[HISS] Ti₄MnIr, (110)-oriented film, about 8 Å thick, with Cu for the outermost Ir: theoretical bandgap energy = 0.00 eV
[HSE06] CoNi₂Al₄(0001) [R3̄m], 6.5 Å film: theoretical bandgap energy = 0.00 eV
[HSE06] Ru₂CuAl₃, (010)-oriented film, about 12 Å thick ({110} on the underlying cubic axes): theoretical bandgap energy = 0.00 eV
[HSE06] Mg₄IrCu [P4/mmm]: theoretical bandgap energy = 0.00 eV
[HSE06] SrAl₂H₂(112̄0) [P3̄m1], 9.0 Å film: theoretical bandgap energy = 0.00 eV
[HSE06] CaAu₂GaGe(1 0 0) [P4/nmm], 4.3 Å film: theoretical bandgap energy = 0.00 eV
[optB88-vdW] SrGeN₂(0 0 1) [P2₁/c], 7.9 Å film: theoretical bandgap energy = 1.31 eV
[HSE06] Sc2InGaO6 [R-3]: theoretical bandgap energy = 5.08 eV
[TPSS] TiRhP [F4̄3m]: theoretical bandgap energy = 0.89 eV
[HSE06] Rh₈In [I4/mmm]: theoretical bandgap energy = 0.00 eV
[HSE06] L-Mg₂NF(0 0 1), 7.5 Å film: theoretical bandgap energy = 2.84 eV
[PBEsol+DMFT] Ta₂MoCN₂ [Pm]: theoretical bandgap energy = 0.00 eV
[BEEF-vdW] CoNiV₄Se₈ [P1̄]: theoretical bandgap energy = 0.00 eV
[PBEsol] ordered AlAs₀.₅Sb₀.₅(0 1 0) [Pmc2₁], 7.2 Å film: theoretical bandgap energy = 0.64 eV
[HSE06] Pd6AuIn8 [R-3], (11-20) surface, 7.8 Å film: theoretical bandgap energy = 0.00 eV
[SCAN+rVV10] Fr₂AgAuCl₆(1 0 0) [I4/mmm], 14.5 Å film: theoretical bandgap energy = 1.53 eV
[HISS] In₄GaPAs₄(0 1 0) [Cm], 4.2 Å film: theoretical bandgap energy = 2.44 eV
[GW (G₀W₀@r2SCAN)] Cs₂CaSe₂ [Ibam]: theoretical bandgap energy = 3.68 eV
[HSE06] V4Pd5 [I4/mmm], (001) surface, 7.4 Å film: theoretical bandgap energy = 0.00 eV
[HSE06] CoPt3 [Pmmm], (110) surface, 8.8 Å film: theoretical bandgap energy = 0.00 eV
[v2-sregTM] Co₃Ga, (100)-oriented film, about 7 Å thick: theoretical bandgap energy = 0.00 eV
[SG4] BaV₂F₁₂ [P1], 2D sheet, 2 layers: theoretical bandgap energy = 3.13 eV
[WC] Au₃TaSe₄ [P4̄3m]: theoretical bandgap energy = 0.27 eV
[r2SCAN+rVV10] PdCoGe [P4/nmm]: theoretical bandgap energy = 0.00 eV